{"compound": "aluminum arsenide (AlAs)", "system": "Sc atom occupying an Al lattice site, q = 0", "method": "r2SCAN meta-GGA", "remark": "such values missed their lab check; one k-point can split like atoms by about 0.3 eV", "initial-state As 3d binding-energy shift from the perfect crystal (mean over 4 atoms 2.6 Å from the defect's centre) [eV]": -0.24, "initial-state As 3d binding-energy shift from the perfect crystal (mean over 4 atoms 4.7 Å from the defect's centre) [eV]": 0.02}